Computed values

Calculations on a surface Cu atom (bonded to 9 Cu, and to C of the adsorbate; level with the adsorbate-free surface's top heavy atom; one of 3 alike) beside reacted (3-dimethylaminopropyl)dimethylindium (split into C6H15InN (on Cu) and CH3 (on Cu)) on bare Cu(111) surface (surface coverage 1.14 nm⁻²) with r²SCAN on r²SCAN+rVV10 geometries (remark: other products may be lower) yield a ground-state QTAIM charge of Cu of 0.12 e, a final-state Bader charge of Cu, including the core-hole charge of 0.62 e and a highest minus lowest initial-state Cu 2p3/2 core-level shift (CLS) among like atoms of 0.11 eV.